DFT results

Crystal & Space group & Case & Method & V/N [Å³ per atom] \\
\hline
ZnMn$_3$La$_2$Ge$_4$ & P4$_2$/mcm & - & DFT (r2SCAN) & 19.7 \\
Zr$_3$SiO$_8$ & I$\bar{4}$2m & - & DFT (r2SCAN) & 10.8 \\
K2SnAs2 & Ibam & - & r2SCAN+rVV10 & 33.1 \\
SnLa$_2$CaN & P4/mmm & - & r2SCAN+rVV10 & 25.4 \\
AgGe2Si21O48 & P1 & - & DFT (r2SCAN) & 12.7 \\
stannite-type ZnAg$_2$GeS$_4$ & - & - & r2SCAN+rVV10 & 21.1 \\
Al$_3$V$_2$ & C2/m & - & DFT (r2SCAN) & 14.3 \\
Ga$_8$TlPd$_{16}$Zr$_7$ & Fm$\bar{3}$m & - & DFT (r2SCAN) & 16.6 \\
CoSi31B16P16 & C2 & - & DFT (r2SCAN) & 15.2 \\
Pd$_5$Rh & P4/mmm & - & r2SCAN+rVV10 & 14.6 \\
VSn$_7$O$_{16}$ & C2 & - & r2SCANh & 11.5 \\
AlY$_2$Se & Cmcm & - & DFT (r2SCAN) & 24.6 \\
GaBe$_2$CuS$_4$ & I$\bar{4}$2m & - & r2SCAN+rVV10 & 16.3 \\
TaZr$_2$Te$_6$ & C2/m & - & DFT (r2SCAN) & 31.0 \\
CrBiCaO$_5$ & Pbca & - & r2SCAN+U & 14.6 \\
Ac3Pt8In & R3m & - & DFT (r2SCAN) & 20.6 \\
wurtzite-derived Zn$_2$SbN$_3$ & - & - & hybrid DFT (HSE06) & 12.9 \\
Sc$_3$BO$_6$ & Pnma & - & DFT (r2SCAN) & 10.8 \\
Sn$_2$CoLa$_6$ & Fm$\bar{3}$m & - & DFT (r2SCAN) & 30.9 \\
ZrTaP & Pnma & - & DFT (r2SCAN) & 17.0 \\
RhSc$_3$O & Cmcm & - & DFT (r2SCAN) & 16.1 \\
Ni$_3$LiSi & Cmcm & - & DFT (r2SCAN) & 10.3 \\
Co$_3$Zr$_2$Ge$_4$ & Cmce & nonmagnetic calculation & DFT (r2SCAN) & 14.4 \\
Zr4PdCu3 & Cm & - & DFT (r2SCAN) & 17.8 \\